Computed values

Co-Ni-Cu compound CoNiCu (space group I4mm), (100)-oriented surface, 4.9 Å thick | EAM (force field) | E_surf 1.98 J/m^2